DFT results

crystal  space group  system  method  surface energy [J/m2]
Al1 Ba3 Bi1 O3  P2_1/m  (102) surface plane  r²SCAN+rVV10  0.8
LaHTe  P63/mmc  (10-13) surface  r²SCAN+rVV10  0.9
Co2TaIn  Fm-3m  (110) surface  r2SCAN meta-GGA  2.3
Ac1 Co1 O3  Pm-3m  (211) surface plane, alt. termination  r2SCAN meta-GGA  1.8
Ir1 Zr2  I4/mmm  (110) surface plane  DFT (PBE)  1.6
LaThN2  I41/amd  (101) surface  r2SCAN meta-GGA  1.1
As6 Cs3 Rh4 Zn2  I4/mmm  (001) surface plane, alt. termination  r²SCAN+rVV10  0.6
Re1 Rh1 Zr2  Fm-3m  (331) surface plane  r²SCAN+rVV10  2.7